Computed values

DFT-PBEsol gives a 2D slab of SnS (remark: doubtful) an electron effective mass of 0.14 electron masses.
DFT (LDA) gives CdZn3SSe3 (#160) (+1% uniaxial strain parallel to [1-100]) an electron effective mass of 0.10 electron masses.